First-principles data

PBEsol ΔSCF on r2SCAN+rVV10 geometries run on bare TiN(100) surface, surface N atom (bonded to 5 Ti, and to B of the adsorbate; 0.1 Å below the adsorbate-free surface's top heavy atom) beside the adsorbed product of the step BH3 → BH2* + H*, adsorbed at an areal density of 0.86/nm² (remark: its lab check passed, but had no case like this; the product may have lower forms) finished: N 1s core-level binding energy relative to E_F (calibrated against one experimental peak) = 397.98 eV, ΔE_B(N 1s) relative to the substrate line = 0.55 eV
HSE06 ΔSCF run on SiO2 on the {0001} faces of 4H-SiC, added N atom (bonded to 3 C at 1.57 to 1.58 Å; 1.1 Å into the 4H-SiC from the interface at the Si face (0001) of 4H-SiC) at a Si dangling bond (backed by three C) with N in place of the Si (charge 0; 1.1 Å into the 4H-SiC from the interface at the Si face (0001) of 4H-SiC) in a stack (remark: atoms' shifts narrowly missed their lab check; one small model of the interface) finished: N 1s core-electron binding energy (CEBE) from the 4H-SiC VBM, with one-line calibration to experiment = 397.57 eV